* SrPdAgSi$_{2}$(100) surface (space group I$\bar{4}$m2), 8.7 Å film: PET-OMat-S (machine-learned potential) E$_{surf}$ 0.83 J m-2
* MgAg2Cu (space group Fm-3m), (110) surface, 4.4 Å film: rev-vdW-DF2 (remark: doubtful: it includes the strain energy of another functional's geometry) E$_{surf}$ 1.02 J m-2